Computed values

Formula	System	Theory	Remark	IR intensity per cell with the field normal to the surface [km/mol]
hydroxylated (101) face of α-cristobalite SiO2 with 4.9 OH nm⁻² present as single silanols	band of the Si-O stretch of OH bonded to Si (mixed with the bend of OH bonded to Si; motion of the slab's own bonds; 6 modes per cell) at the reacting site before the step O-H* + SiMe3(NEt2) → O-SiMe2(NEt2)* + CH4, 1.6 nm² cell	r2SCAN+rVV10	not checked against measurements	470